crystal  space group  functional  result
Zn5Ni4Mg  P4/mmm  r²SCAN  unscreened plasma energy of free electrons 5.08 eV; least unscreened plasma energy over polarisations 4.22 eV; lowest plasmon 13.67 eV; plasmonic quality −ε1/ε2 at 633 nm 0.62; sunlight absorbed by an opaque piece 35 %; daylight through a 10 nm film 34 %
Al2Sr2Br  R-3m  r2SCAN+rVV10  unscreened plasma energy of free electrons 2.26 eV; least unscreened plasma energy over polarisations 1.56 eV; lowest plasmon 6.93 eV; sunlight absorbed by an opaque piece 60 %; daylight through a 10 nm film 42 %; width of hyperbolic range 0.00 eV
Sc4MgCu5  P4/mmm  r²SCAN  unscreened plasma energy of free electrons 4.94 eV; least unscreened plasma energy over polarisations 4.69 eV; lowest plasmon 12.92 eV; plasmonic quality −ε1/ε2 at 633 nm 0.44; sunlight absorbed by an opaque piece 38 %; daylight through a 10 nm film 44 %
Au3PtBa2Ge4  P-4m2  r²SCAN  unscreened plasma energy of free electrons 4.69 eV; least unscreened plasma energy over polarisations 2.75 eV; lowest plasmon 12.11 eV; plasmonic quality −ε1/ε2 at 633 nm 0.10; sunlight absorbed by an opaque piece 40 %; daylight through a 10 nm film 29 %
La4CSeS2  P2/m  r2SCAN+rVV10  unscreened plasma energy of free electrons 3.14 eV; least unscreened plasma energy over polarisations 2.89 eV; lowest plasmon 11.72 eV; sunlight absorbed by an opaque piece 62 %; daylight through a 10 nm film 72 %; width of hyperbolic range 0.00 eV
Co3Fe2Ca2C4  Fmmm  r²SCAN  unscreened plasma energy of free electrons 2.01 eV; least unscreened plasma energy over polarisations 1.77 eV; lowest plasmon 12.14 eV; sunlight absorbed by an opaque piece 50 %; daylight through a 10 nm film 25 %; width of hyperbolic range 0.00 eV
ZnCuIrMg3Y3  P-6  r²SCAN  unscreened plasma energy of free electrons 3.64 eV; least unscreened plasma energy over polarisations 3.11 eV; lowest plasmon 12.67 eV; plasmonic quality −ε1/ε2 at 633 nm 0.46; sunlight absorbed by an opaque piece 35 %; daylight through a 10 nm film 27 %
AuLuSi  P-6m2  r²SCAN  unscreened plasma energy of free electrons 2.11 eV; least unscreened plasma energy over polarisations 1.68 eV; lowest plasmon 16.46 eV; sunlight absorbed by an opaque piece 45 %; daylight through a 10 nm film 20 %; width of hyperbolic range 0.06 eV
HfZn8  I4/mmm  r²SCAN  unscreened plasma energy of free electrons 5.45 eV; least unscreened plasma energy over polarisations 5.21 eV; lowest plasmon 13.49 eV; plasmonic quality −ε1/ε2 at 633 nm 0.21; sunlight absorbed by an opaque piece 33 %; daylight through a 10 nm film 13 %
AlAuMg  Pnma  r²SCAN  unscreened plasma energy of free electrons 5.80 eV; least unscreened plasma energy over polarisations 5.39 eV; lowest plasmon 8.77 eV; plasmonic quality −ε1/ε2 at 633 nm 0.91; sunlight absorbed by an opaque piece 28 %; daylight through a 10 nm film 27 %
Ba2Pd3AgIn4  P-4m2  r²SCAN  unscreened plasma energy of free electrons 4.05 eV; least unscreened plasma energy over polarisations 3.40 eV; lowest plasmon 9.98 eV; plasmonic quality −ε1/ε2 at 633 nm 0.97; sunlight absorbed by an opaque piece 33 %; daylight through a 10 nm film 40 %
Ga4CoTh  Cmcm  r²SCAN  unscreened plasma energy of free electrons 4.01 eV; least unscreened plasma energy over polarisations 2.93 eV; lowest plasmon 14.80 eV; plasmonic quality −ε1/ε2 at 633 nm 0.01; sunlight absorbed by an opaque piece 38 %; daylight through a 10 nm film 17 %
ZnZr2P  P21/m  r²SCAN  unscreened plasma energy of free electrons 3.48 eV; least unscreened plasma energy over polarisations 2.23 eV; lowest plasmon 17.62 eV; sunlight absorbed by an opaque piece 49 %; daylight through a 10 nm film 28 %; width of hyperbolic range 0.00 eV
LaPdPtSb2  P4/nmm  r²SCAN  unscreened plasma energy of free electrons 3.84 eV; least unscreened plasma energy over polarisations 2.89 eV; lowest plasmon 13.96 eV; sunlight absorbed by an opaque piece 46 %; daylight through a 10 nm film 25 %; width of hyperbolic range 0.00 eV
PdCa3Sr  Amm2  r²SCAN  unscreened plasma energy of free electrons 2.81 eV; least unscreened plasma energy over polarisations 2.53 eV; lowest plasmon 8.93 eV; plasmonic quality −ε1/ε2 at 633 nm 1.6; sunlight absorbed by an opaque piece 32 %; daylight through a 10 nm film 60 %
Pd2CaSi  Pnma  r²SCAN  unscreened plasma energy of free electrons 3.68 eV; least unscreened plasma energy over polarisations 3.33 eV; lowest plasmon 13.02 eV; sunlight absorbed by an opaque piece 46 %; daylight through a 10 nm film 28 %; width of hyperbolic range 0.00 eV
Ga7Pd2Y3  Cmmm  r²SCAN  unscreened plasma energy of free electrons 4.45 eV; least unscreened plasma energy over polarisations 2.73 eV; lowest plasmon 14.05 eV; plasmonic quality −ε1/ε2 at 633 nm 0.42; sunlight absorbed by an opaque piece 36 %; daylight through a 10 nm film 25 %
Zn4Au3Rh2  P-3m1  r²SCAN  unscreened plasma energy of free electrons 5.75 eV; least unscreened plasma energy over polarisations 4.29 eV; plasmonic quality −ε1/ε2 at 633 nm 0.54; sunlight absorbed by an opaque piece 38 %; daylight through a 10 nm film 36 %; width of hyperbolic range 0.00 eV
AuMg4Ba2Ge3  P-4m2  r²SCAN  unscreened plasma energy of free electrons 3.44 eV; least unscreened plasma energy over polarisations 1.17 eV; lowest plasmon 11.48 eV; sunlight absorbed by an opaque piece 51 %; daylight through a 10 nm film 38 %; width of hyperbolic range 0.25 eV
Ni2Pt3Cu  P4/mmm  r²SCAN  unscreened plasma energy of free electrons 6.45 eV; least unscreened plasma energy over polarisations 5.83 eV; plasmonic quality −ε1/ε2 at 633 nm 0.70; sunlight absorbed by an opaque piece 28 %; daylight through a 10 nm film 21 %; width of hyperbolic range 0.00 eV
YRh4In3  P4/mmm  r²SCAN  unscreened plasma energy of free electrons 3.29 eV; lowest plasmon 12.60 eV; sunlight absorbed by an opaque piece 47 %; daylight through a 10 nm film 24 %; width of hyperbolic range 0.00 eV; mean interband ε2 from 800 to 2500 nm 31
Pt4Sr3As4  Immm  r²SCAN  unscreened plasma energy of free electrons 3.53 eV; least unscreened plasma energy over polarisations 2.44 eV; lowest plasmon 13.38 eV; plasmonic quality −ε1/ε2 at 633 nm 0.30; sunlight absorbed by an opaque piece 48 %; daylight through a 10 nm film 41 %
Pd6ScY5  Immm  r²SCAN  unscreened plasma energy of free electrons 5.89 eV; least unscreened plasma energy over polarisations 5.55 eV; lowest plasmon 11.13 eV; plasmonic quality −ε1/ε2 at 633 nm 0.80; sunlight absorbed by an opaque piece 39 %; daylight through a 10 nm film 50 %
Al8HfSc3  R3m  r²SCAN  unscreened plasma energy of free electrons 3.31 eV; least unscreened plasma energy over polarisations 2.88 eV; lowest plasmon 15.37 eV; sunlight absorbed by an opaque piece 40 %; daylight through a 10 nm film 14 %; width of hyperbolic range 0.00 eV